Computed values

crystal  system  theory  remark  ¹¹⁵In hyperfine tensor average (A_xx + A_yy + A_zz)/3 [MHz]  ¹¹⁵In HFCC (smallest-magnitude principal component) [MHz]  second-strongest principal hyperfine coupling to the indium-115 nucleus [MHz]  principal ¹¹⁵In hyperfine coupling constant of greatest magnitude [MHz]
non-crystalline InGaZnO4  In atom (neighbours O at 2.05, 2.07, 2.13, 2.29 and 2.45 Å; nearest metal Zn at 3.17 Å; 2.66 Å from the defect) at an O vacancy holding two H (charge +1; as two H on metals; the missing O was bonded to 1 Ga and 3 Zn; nearest metals Zn at 1.8 Å, Zn at 1.9 Å, Zn at 2.6 Å, Ga at 3.1 Å and In at 3.4 Å)  HSE06 on r2SCAN geometries  a learned potential made the glass; the structure isn't a minimum in HSE06; this method's Ga and In couplings were 30 to 70% too small in two measured radicals; the isotropic part lacks core polarization; this form is never the stable one in HSE06  -85.3  -82.6  -86.0  -87.3